Computed values

When InGa3As2Sb2 (P-4m2) is calculated with PET-OMat-S (machine-learned potential), the V/N is 28.3 Å^3/atom.

We ran LDA on Ba4GeSi3Sr4 (P-43m) (remark: doubtful: it includes the strain energy of another functional's geometry) and found that its enthalpy of mixing ΔH_mix from the F-43m end members BaSrSi and BaSrGe is -0.351 meV per atom.

When a (001) film of ZrTaSi (about 7 Å thick (on the ordered crystal's own axes), with Hf for the outermost Zr) is calculated with HSE, the E_vac − EF is 3.27 eV.

We ran GGA-PBEsol on a (11-20) surface slab of As2HfMg (about 8 Å thick (on the ordered crystal's own axes), with Sb for the outermost As) and found that its E_vac − EF is 4.51 eV.